Computed values

formula & symmetry & case & functional & remark & result \\
\hline
ScPdSn & F-43m & - & DFT (PBEsol) & - & net spin moment 0.00 μB/atom \\
Cu$_7$Pd$_{24}$InS$_{14}$ & Cm, monoclinic & (001) surface & RPBE & - & H adsorption energy (RPBE) -0.08 eV \\
ordered Mg$_{0.5}$Cd$_{0.5}$Se & P-4m2, tetragonal & (100) surface & band alignment in G0W0 (on r²SCAN's bands) & from the mean of two faces 0.3 eV apart & E$_{vac}$ − E$_{VBM}$ at the G0W0 level 7.33 eV; E$_{vac}$ − E$_{CBM}$ (G0W0, most stable face) 4.25 eV \\
CuNbWO6 & P-421m & - & r2SCAN meta-GGA & - & atomic volume 11.7 Å³ per atom \\
TiPtSi & F-43m, cubic & - & DFT (PBEsol) & - & atomic volume 16.6 Å³ per atom \\
Cu$_5$GaSi$_2$Se$_8$ & P1, triclinic & (1-11) surface & r2SCAN meta-GGA & may be polar & surface formation energy 0.36 J/m^2 \\
K2Na3 & P42/mnm & - & r2SCAN meta-GGA & - & density 0.94 g/cc; energy relative to competing phases 43 meV per atom; cohesive energy per atom 0.95 eV/atom; DOS at E$_F$ 0.54 per eV per atom \\
Cs2Ta2Te3S3 & Amm2 & - & r²SCAN+rVV10 & - & atomic volume 31.4 Å³ per atom \\
Fe$_5$Co$_3$ & Im-3m, cubic & - & r2SCAN meta-GGA & - & net spin moment 2.38 μB/atom \\
Hf$_2$Nb$_3$Si$_4$ & Pnma, orthorhombic & - & r2SCAN meta-GGA & - & density 8.41 g/cc; energy relative to competing phases 8 meV per atom; cohesive energy per atom 6.49 eV/atom; DOS at E$_F$ 0.36 per eV per atom \\
rock-salt ScS & Fm-3m & - & RPA on RPBE's orbitals, for r²SCAN+rVV10's lowest face & - & E$_{surf}$ (RPA) 0.78 J/m^2 \\
Na3Ti6O14 & Pm & - & r2SCAN meta-GGA & the magnetic order is undecided & maximum magnetic moment on an individual atom 0.66 Bohr magnetons; magnetization 0.04 T; energetic preference for ferromagnetism over the lowest-lying alternative ordering -0.1 meV per magnetic atom \\
CaMg7Ni2O10 & C2/m & - & r²SCAN+U+rVV10, without spin-orbit coupling, over all directions & - & m$_e$* 2.77 mₑ \\
ScVO3 & Pnma & gap: HSE06, wavelength: 589, thickness: 500 & an independent-particle absorption spectrum (r²SCAN, shifted to HSE06's gap) & - & computed energy of the absorption threshold above the fundamental gap 0.04 eV; refractive index at a wavelength of 589 nm 2.79; optical anisotropy Δn (589 nm) 1.000 \\
Rb$_3$Sc$_8$S$_{12}$ & P-3m1, trigonal & (0001) surface & r2SCAN meta-GGA & - & work function φ 1.78 eV \\
BiZnCl$_4$ & P4/nnc, tetragonal & $\mathrm{v_{Bi}}^{0}$ defect, under bismuth-rich conditions & r2SCAN meta-GGA & - & energy of formation 2.13 eV \\